Computed values

1. (100) BaAl2S4 surface in P4/nbm, 11.5 Å film: DFT-PBEsol electron affinity (EA) 2.68 eV